Calculated properties

compound; space group; system; method; remark; energy relative to the Pm order with 67% unlike pairs [meV/atom]
Sn2Ge2SeS2Te; P1; -; r2SCAN; doubtful: it includes the strain energy of another functional's geometry; 3.586
Au2Ag3Pd3In2; Pm; Pm order with 42% unlike pairs; PET-OMAD-S (machine-learned potential); -; -36.94